When LaNb6Sn5 (R-3m) is calculated with DFT-r2SCAN, the enthalpy of formation is -0.36 eV atom⁻¹.
When ZnCo8Nb3 (R3m, No. 160) is calculated with DFT-r2SCAN, the enthalpy of formation is -0.05 eV atom⁻¹.
We ran DFT-r2SCAN on GaV3 (Cmcm, No. 63) and found that its enthalpy of formation is -0.25 eV atom⁻¹.
We ran DFT-r2SCAN on Y2Ni2In (Cmmm) and found that its enthalpy of formation is -0.54 eV atom⁻¹.
We ran DFT-r2SCAN on AlSc3Ag3S8 (R-3m, No. 166) and found that its enthalpy of formation is -1.28 eV atom⁻¹.
We ran DFT-r2SCAN on Zn3AuBa4 (Pmm2, No. 25) and found that its enthalpy of formation is -0.32 eV atom⁻¹.
We ran r2SCAN+rVV10 on SrIn2P2 (R-3m) and found that its enthalpy of formation is -0.78 eV atom⁻¹.
We ran DFT-r2SCAN on Ni4AuAl3 (P4/mmm) and found that its enthalpy of formation is -0.50 eV atom⁻¹.
We ran DFT-r2SCAN on Ni2Sr3Ge4 (C2/m, No. 12) and found that its enthalpy of formation is -0.58 eV atom⁻¹.
When AuGa4Te7 (Pmn21) is calculated with r2SCAN+rVV10, the enthalpy of formation is -0.24 eV atom⁻¹.
We ran r2SCAN+rVV10 on Ag2SrNa2Sb2 (R-3m, No. 166) and found that its enthalpy of formation is -0.60 eV atom⁻¹.
When GaRh2Mg4Si (P-6m2, No. 187) is calculated with DFT-r2SCAN, the enthalpy of formation is -0.53 eV atom⁻¹.